surface-fluorinated monoclinic HfO$_2$(001) bearing 7.6 bridging fluorine atoms per square nanometer, Mo atom (in F5Mo; bonded to 5 F, and to O of the surface) of reacted MoF6 (split into F5Mo (on Hf and O) and F (on Hf)), coverage = 0.95/nm2 / HSE06 ΔSCF on r2SCAN+rVV10 geometries (remark: its lab check passed, but had no case like this; one of several forms of this termination; the surface is metastable, as it has a lower form; its calibration, in a metal, may not carry over; other products may be lower; less sure, as electrons probably drifted into a level that the hole pulls down; functionals disagree widely; less sure for a transition metal in a compound) / Mo 3d5/2 BE (vs. E$_{vac}$ of the adsorbate-free surface, one-point calibration to experiment) 242.17 eV